With DD-r2SCAN, we obtain for the point defect Hf(Al) in theta-Al2O3 (on the Al site with 6 O neighbours at a mean 1.93 Å, net spin 1 μB at charge 0 and 0 μB at charge -1) (remark: such values missed their lab check) a structural relaxation energy of the q = 0 state from the atomic positions of the q = -1 state of 1.82 eV, a S (q = 0, from the q = -1 geometry) of 49, an effective phonon energy ħΩ in charge state 0, along the 0/-1 configuration coordinate of 32 meV, a structural relaxation energy of the q = -1 state from the atomic positions of the q = 0 state of 1.83 eV, a S (q = -1, from the q = 0 geometry) of 35 and an effective phonon energy ħΩ in charge state -1, along the 0/-1 configuration coordinate of 47 meV.
With r2SCAN molecular dynamics, we obtain for the recoil ejection of S from the surface of reconstructed bare monoclinic HfO2(001) with O then replaced by S at 0.9 per nm² (kick along the outward normal to the S atom, which has 3 S-Hf bonds to the surface and is outermost, 1.06 nm² cell at 0 K, one trajectory after a recoil of 8.566 eV) a restoring force F acting on the recoiling S atom at 93.75 fs of 0.38 eV/Å.
Calculations on gaseous Cr(C2H4)(CO)5 (name: pentacarbonyl(ethylene)chromium) with ωB97M-V//ωB97X-D3(BJ) (remark: not checked against measurements; the double hybrid and the other functionals disagree) yield a vertical IP of 7.63 eV.
With r2SCAN, we obtain for an In atom (bonded to 6 O; 3.33 Å from the defect) at an O vacancy (charge +2; the missing O was bonded to 4 In; nearest metals In at 2.1 Å, In at 2.3 Å, In at 2.5 Å, In at 2.6 Å and In at 3.3 Å) in In-Zn-O in the amorphous phase (In:Zn at. ratio 2:1) (remark: such values missed their lab check, which had only other elements; a learned potential made the glass) a ¹¹⁵In NQCC (C_Q) of 209 MHz and a quadrupolar asymmetry of 0.31.